formula & symmetry & system & functional & remark & result \\
\hline
TiSi & Pnma & solute Cr atoms, chemical-potential range limited by precipitation of the pure elements or by vacancies forming spontaneously, without other compounds as competing phases & optB86b-vdW on r2SCAN geometries & the same calculation in r2SCAN missed its lab check & equilibrium activation energy of diffusion by Ti vacancies, from its most stable site (Ti-rich) 7.10 eV; equilibrium activation energy of diffusion by Ti vacancies, from its most stable site (Si-rich) 4.56 eV \\
RuTi & Pm-3m & solute Pd atoms, chemical-potential range limited by precipitation of the pure elements or by vacancies forming spontaneously, without other compounds as competing phases & PBEsol on r2SCAN geometries & the same calculation in r2SCAN missed its lab check; may not be converged with the cell's size; this route is in doubt & equilibrium activation energy of diffusion by Ti vacancies, from its most stable site (Ru-rich) 5.22 eV; equilibrium activation energy of diffusion by Ti vacancies, from its most stable site (Ti-rich) 9.66 eV \\
TiB2 & P6/mmm & solute Be atoms, chemical-potential range limited by precipitation of the pure elements or by vacancies forming spontaneously, without other compounds as competing phases & RPBE on r2SCAN geometries & the same calculation in r2SCAN missed its lab check; may not be converged with the cell's size; this route is in doubt & equilibrium activation energy of diffusion by Ti vacancies, from its most stable site (Ti-rich) 13.85 eV; equilibrium activation energy of diffusion by Ti vacancies, from its most stable site (B-rich) 6.34 eV \\